Computed values

At the r2SCAN meta-GGA level, La6RuIrPt2 (R3) shows a Ru-site V_zz of -1.27 ×10²¹ V/m², a Ru quadrupolar asymmetry parameter η_Q of 0.00, an unsigned quadrupole coupling constant (QCC) of Ru of 14.2 MHz and a highest NQR transition frequency for Ru of 4.25 MHz.